Calculated properties

According to r2SCAN+rVV10, C12H12MnN10O2S2 in P2_1/c has a V/N of 11.1 Å^3/atom.

According to r2SCAN+rVV10, BrCs4I3 in Cmmm has a V/N of 54.1 Å^3/atom.

According to r2SCAN+rVV10, C10H20N4O3 in P-1 has a V/N of 7.9 Å^3/atom.

At the DFT (r2SCAN) level, Li2InNpO6 (lithium indium neptunium oxide) in R3 shows a V/N of 11.6 Å^3/atom.

At the DFT (r2SCAN) level, Mn3Al2Ge in Cmmm shows a V/N of 13.9 Å^3/atom.

According to r2SCAN+U, K2AgFeF6 (potassium silver iron fluoride) in R-3 has a V/N of 15.4 Å^3/atom.

According to DFT (r2SCAN), Sc3Ti4 in P63/m has a V/N of 20.2 Å^3/atom.

According to DFT (r2SCAN), Y2FeC2 (yttrium iron carbide) in C2/m has a V/N of 16.0 Å^3/atom.

At the DFT (r2SCAN) level, the Sc-Ni-Bi compound Sc2Ni2Bi in P4/mbm shows a V/N of 17.6 Å^3/atom.

At the r2SCAN+rVV10 level, AlLiPo2 in I-42d shows a V/N of 32.5 Å^3/atom.

According to DFT (r2SCAN), the Hf-Ti-Al compound HfTiAl4 in F-43m has a V/N of 16.5 Å^3/atom.

According to r2SCAN+rVV10, K3Pu3SnS8 (potassium plutonium tin sulfide) in R-3m has a V/N of 27.7 Å^3/atom.

At the r2SCAN+rVV10 level, C18H10BF2N3 in P-1 shows a V/N of 9.6 Å^3/atom.

According to DFT (r2SCAN), Sc6P2Te3Se in C2/m has a V/N of 22.2 Å^3/atom.

At the r2SCAN+rVV10 level, C7H4BrN in P2_1/c shows a V/N of 12.1 Å^3/atom.

According to r2SCAN+rVV10, C14H14Zr in Cc has a V/N of 9.3 Å^3/atom.